Calculated properties

With DFT (PBEsol), we obtain for Zr2Ta2CN (P2/m, monoclinic) (remark: doubtful) a cell angle beta (conventional cell) of 90.29 deg. With DFT (PBEsol), we obtain for HfAu4Ag (C2/m, monoclinic) (remark: doubtful: the cell's symmetry or starting geometry may have kept it from a lower structure) a cell angle beta (conventional cell) of 90.29 deg. Calculations on AgTaO3 (C2/m) with r2SCAN meta-GGA (remark: doubtful: two programs disagree under PBEsol) yield a cell angle beta (conventional cell) of 94.07 deg. With r2SCAN meta-GGA, we obtain for BiScS3 (P21/m, monoclinic) (remark: doubtful: two programs disagree under PBEsol) a cell angle beta (conventional cell) of 97.11 deg. With DFT (PBEsol), we obtain for NaC2N2Br (C2/m, monoclinic) (remark: doubtful) a cell angle beta (conventional cell) of 92.02 deg.